Computed values

Formula & Space group & System & Theory & Volume per atom [Å3/atom] \\
\hline
Si$_{2}$CSn & Fmm2 & (010) biaxial strain, ε = -1.5% & HISS & 18 \\
Lu$_{2}$TeSeH$_{2}$ & P-6m2 & periodic 1/1 multilayer & TM & 16 \\